Computed values

Crystal & Symmetry & Case & Functional & Result \\
\hline
indium(I) iodide & Cmcm, orthorhombic & - & PBE0 & calculated band gap 2.38 eV \\
Al2BiLaO6 & P4_2/mcm, tetragonal & under uniaxial strain of +1.5% in the [100] direction & PBEsol & unit-cell parameter c 7.577 Å; theoretical density 7.640 g/cc; average nearest-neighbor distance 2.016 Å; shortest Al–neighbor distance in the first coordination shell 1.894 Å; largest Al–ligand distance in the first coordination shell 1.918 Å; average strain perpendicular to the loading direction -0.339 % \\
HfZrAs2P2 & Pm & +2.4% uniaxial strain along [100] & PBE & density of states N(E) averaged over approximately E_F ± 0.4 eV 0.163 states/eV per atom; ΔE vs. the undeformed cell 5.353 meV/atom; uniaxial normal stress (compression negative) 4.028 GPa \\
HZO & P2_1, monoclinic & in the HfTiO4 lattice & PBEsol+U & calculated band gap 4.10 eV \\